Compound, Space group, Case, Theory, Result
sapphire (aluminum(III) oxide), -, "Mo dopant on an Al site, charge +1, spin 1, about C1 symmetry, nucleus: Al with 6 O at 1.85 to 1.98 Å, 3.55 Å from the atom with the most spin, mean of 2 alike", hybrid DFT (HSE06), ²⁷Al CQ 1.53 MHz; EFG asymmetry parameter η 0.59; spin-up minus spin-down electron count in the atom's Voronoi cell 0.003 electrons; Ns↑ − Ns↓ in the atom's PAW sphere 0.001 electrons; integrated p spin density inside the atomic PAW sphere 0.002 electrons; d-orbital spin population in the atom's PAW sphere 0.001 electrons
wurtzite aluminium nitride, P6₃mc, "H at an interstitial site neighboring a Ca dopant on an Al site, charge +1, spin 1/2, about C1 symmetry, nucleus: Al with 4 N at 1.86 to 1.90 Å, 1.9 Å from the atom with the most spin", r2SCAN on HSE06 geometries, ²⁷Al CQ 5.84 MHz; spin-up minus spin-down electron count in the atom's Voronoi cell -0.005 electrons